Crystal, Space group, Case, Theory, Remark, Ionization energy [eV], expt.
corundum-type indium sesquioxide, No. 167, "(0001) face, 9.7 Å thick film", DFT-HSE06, -, 7.57, In2O3 (Ia-3): ionisation energy 8.15 eV
ZnCdSSe, No. 156, "(11-20) face, 8.1 Å thick film", PBE0@PBE, -, 7.05, -
Ge2N2O, -, "(110)-cut slab, t ≈ 9 Å, outermost N atoms replaced with As", HSEsol, -, 5.96, -
GeSiO4, C2221, "(110) surface, 5.1 Å film", DFT-PBE, -, 8.42, -
tin(II) sulfide (SnS), -, nanosheet, DFT-PBEsol, -, 4.49, -
Pt2SSe2Te, -, nanosheet, DFT (LDA), doubtful, 5.38, -
wurtzite GaP, P63mc, "(10-10) surface, 13.5 Å film", rev-vdW-DF2, -, 5.30, GaP (F-43m): ionisation energy 5.86 eV
barium telluride (BaTe), -, "(110)-cut slab, ~10 Å thick", PW91, -, 4.06, -
AgLiS, Cmcm, "(100) surface, 4.5 Å film", PBE0@PBE, -, 6.68, -
LuCsS2, No. 166, "(11-20) face, 5.9 Å thick film", DFT-r2SCAN, -, 4.00, -
MoSTe, R3m, "sheet, 2 layers", PBE+D3(BJ), doubtful, 3.36, -
In5GaTe6, -, sheet, DFT-r2SCAN, -, 5.64, -
SnGe3N2Br2, -, sheet, DFT-PBE, doubtful, 5.36, -
MgCaGe2Si2, No. 160, "(11-20) face, 7.7 Å thick film", DFT-PBE, -, 3.97, -
Ga2In3P3As2, No. 160, "(11-20) face, 6.1 Å thick film", DFT-PBEsol, -, 5.17, -
cesium hexafluoroantimonate (CsSbF6), No. 148, "(11-20) face, 7.6 Å thick film", HSE06@PBE, -, 11.35, -